DFT-r2SCAN gives the (110) surface plane of BaH₂TeO₂F₄ (Pmn2₁) (outermost layer a half layer of H₂F₂, subsurface F) an outward relaxation of surface H atoms relative to the slab center of 0.24 Å and an outward relaxation of surface F atoms relative to the slab center of 0.45 Å.
DFT-r2SCAN predicts that the (001) surface of CaMg2Au (Cmcm) (ending in Mg over CaAu) has an outward relaxation of surface Mg atoms relative to the slab center of -0.12 Å.